Task: estimate the DFT-PBEsol result for YCoNi3Sn6 (Cm) (ε_biax = -1% in the (001) plane).
Answer: density of states within about 0.4 eV of the Fermi level 0.574 states/eV per atom, energy relative to the unstrained cell 1.170 meV/atom and mean in-plane stress, positive in tension -1.063 GPa

Q: What does DFT-PBEsol give for VW3NiSi7 (Pmm2)?
A: The density of states within about 0.4 eV of the Fermi level is 0.535 states/eV per atom.